Compound, Symmetry, Case, Method, Remark, Solute–vacancy binding enthalpy at 0 K (positive when the pair is bound) [eV]
ruthenium silicide RuSi, "Pm-3m, no. 221", "Au diffusion by exchange with a vacancy, replacing ruthenium, with a ruthenium-site vacancy as its partner", optB86b-vdW on r²SCAN geometries, not checked against measurements; may not be converged with the cell's size, 0.49
iridium oxide IrO₂, "P4₂/mnm, no. 136", "Pt diffusion by exchange with a vacancy, replacing iridium, with an iridium-site vacancy as its partner", RPBE on r²SCAN geometries, not checked against measurements; a structure wasn't relaxed in its final electronic state, 0.06
molybdenum carbide MoC, "P-6m2, no. 187", "Ni diffusion by exchange with a vacancy, replacing carbon, with a carbon-site vacancy as its partner", DFT-r2SCAN, not checked against measurements, 0.25
tantalum nitride TaN, "P-62m, no. 189", "Ag diffusion by exchange with a vacancy, replacing tantalum, with a tantalum-site vacancy as its partner", optB86b-vdW on r²SCAN geometries, not checked against measurements; may not be converged with the cell's size, 0.20
intermetallic IrAl, "Pm-3m, no. 221", "Sb diffusion by exchange with a vacancy, replacing aluminum, with an aluminum-site vacancy as its partner", RPBE on r²SCAN geometries, not checked against measurements; may not be converged with the cell's size, 0.64
vanadium aluminum carbide V₂AlC, "P6₃/mmc, no. 194", "La diffusion by exchange with a vacancy, replacing aluminum, with an aluminum-site vacancy as its partner", DFT-r2SCAN, not checked against measurements; may not be converged with the cell's size, 1.57
TiN, Fm-3m, "Hf migration by the vacancy mechanism, on Ti's site, paired with a vacancy of Ti", optB86b-vdW on r²SCAN geometries, not checked against measurements, 0.15
molybdenum phosphide MoP, "P-6m2, no. 187", "Mg diffusion by exchange with a vacancy, replacing molybdenum, with a molybdenum-site vacancy as its partner", PBEsol on r²SCAN geometries, not checked against measurements; a structure wasn't relaxed in its final electronic state, 0.18
palladium silicide Pd₂Si, "P-62m, no. 189", "Os diffusion by exchange with a vacancy, replacing palladium, with a palladium-site vacancy as its partner", optB86b-vdW on r²SCAN geometries, not checked against measurements, 0.20
intermetallic RuAl, "Pm-3m, no. 221", "Ga diffusion by exchange with a vacancy, replacing aluminum, with an aluminum-site vacancy as its partner", optB86b-vdW on r²SCAN geometries, not checked against measurements; a structure wasn't relaxed in its final electronic state; the vacancy wasn't relaxed in its final electronic state; in the lowest pair an atom of Ru has filled the Al vacancy and left its own site empty, 0.13
titanium carbide TiC, "Fm-3m, no. 225", "Ir diffusion by exchange with a vacancy, replacing carbon, with a carbon-site vacancy as its partner", RPBE on r²SCAN geometries, not checked against measurements, 0.55
titanium aluminum nitride Ti₂AlN, "P6₃/mmc, no. 194", "Be diffusion by exchange with a vacancy, replacing aluminum, with an aluminum-site vacancy as its partner", DFT-r2SCAN, not checked against measurements, -0.02